Simulation summary

Crystal; System; Method; Remark; Result
a-Al2O3 slab with 7.2 surface OH per nm²; reaction O-H* + PH2(tBu) → O-PH(tBu)* + H2 (PH2(tBu) = (tert-butyl)phosphine), 1.11 nm² of surface per supercell; optB88-vdW//r2SCAN+rVV10; "not checked against measurements; one patch of a glass that a learned potential made; the slab has a lower form"; "reaction energy from the separated reactants to the adsorbed products -0.71 eV; overall reaction energy, separated reactants to separated products -0.63 eV; gaseous product desorption energy 0.08 eV"
bare TiN(100); "reaction APTES → C9H22NO3Si* + H* (by N-H scission, with the H going to the surface's N; APTES = (3-aminopropyl)triethoxysilane), 1.16 nm² cell"; rev-vdW-DF2//r2SCAN+rVV10; "not checked against measurements; the product is barely a minimum"; reaction energy from the separated reactants to the adsorbed products -1.11 eV
*NH3 → *NH2 + *H on Ru(10-15) predosed with oxygen to 8.9 atoms nm⁻²; slab area 1.35 × 10⁻¹⁴ cm² per cell; optB88-vdW//rev-vdW-DF2; "not checked against measurements; the layer rearranges into a higher form than its reference, and a lower one may exist; the search may have missed a lower arrangement of the layer"; surface reaction energy ΔE, each adsorbate in its own cell 0.66 eV
the reaction CHNH2* → CNH2* + H* on Mo(111); -; rev-vdW-DF2; not checked against measurements; surface reaction energy ΔE, each adsorbate in its own cell -0.66 eV
bare (110) face of tungsten; "reaction Hf(NO3)4 → HfN4O12* (with its ring open) at a full inhibitor layer of (dimethylamino)trimethylsilane (bound by SiMe3(NMe2) → SiC5H14N* + ½ H2; 2.0 per nm²), 1.48 nm² of surface per supercell"; r2SCAN+rVV10; "not checked against measurements; other bonds change too; the inhibitors move aside, over an unknown barrier"; reaction energy from the separated reactants to the adsorbed products -9.31 eV
Cu2O(100) with a bridging OH density of 5.6 nm⁻², as a model of the native oxide on Cu; reaction O-H* + RuCp2 → O-Ru(C5H5)* + CpH (RuCp2 = bis(cyclopentadienyl)ruthenium), 1.43 nm² of surface per supercell; r2SCAN+rVV10; not checked against measurements; "reaction energy from the separated reactants to the adsorbed products 0.49 eV; overall reaction energy, separated reactants to separated products 1.32 eV; gaseous product desorption energy 0.83 eV"
amorphous HfO2 with 6.7 OH per nm²; "reaction O-H* + Hf(NMe2)4 → O-Hf(NMe2)3* + HNMe2 (Hf(NMe2)4 = tetrakis(dimethylamido)hafnium) at a full inhibitor layer of hexanethiol (bound by HexSH + OH* → C6H13S* + H2O; 4.2 per nm²), less one molecule per cell,, 1.19 nm² cell"; r2SCAN+rVV10; "not checked against measurements; one patch of a glass that a learned potential made; the separated products may be too high"; overall reaction energy, separated reactants to separated products 0.11 eV
methyl-functionalized amorphous SiO2 (model of SiOCH) with 2.8 Si-CH3/nm² and 1.4 OH/nm²; reaction OH* + tBuCOOH → O2CtBu* + H2O (tBuCOOH = pivalic acid), 1.45 nm² of surface per supercell; ωB97M-V//r2SCAN+rVV10; "not checked against measurements; one patch of a glass that a learned potential made; the slab may have a lower form"; "reaction energy from the separated reactants to the adsorbed products -0.23 eV; overall reaction energy, separated reactants to separated products -0.11 eV; gaseous product desorption energy 0.12 eV"
bare p(2×2)-reconstructed Ge(100) surface (buckled dimers); etch step Br2(g) → 2 Br (each on 1 Ge) (Br2 breaking its Br-Br bond), simulation box with 1.28 nm² in-plane area; rev-vdW-DF2//r2SCAN+rVV10; not checked against measurements; energy change on forming the product from the separated reactants -3.44 eV
elementary step SiBr2I2* + * → SiBrI2* + Br* on tetragonal WSi2(112) with Si termination; -; RPBE//rev-vdW-DF2; "not checked against measurements; an adsorbate has partly split; a pose with a barely broken bond is lower"; surface reaction energy ΔE, each adsorbate in its own cell -1.14 eV
reaction (Cp)* → cyclo[CCHCHCHCH]* + H* on Si-terminated MnP-type RhSi(011) (axes b < a < c); -; r2SCAN+rVV10//rev-vdW-DF2; not checked against measurements; surface reaction energy ΔE, each adsorbate in its own cell 0.20 eV
the reaction CH3CCHC(CH3)O* → CH3CCHCCH3* + O* on Al-terminated RuAl(100); -; rev-vdW-DF2; not checked against measurements; surface reaction energy ΔE, each adsorbate in its own cell -0.39 eV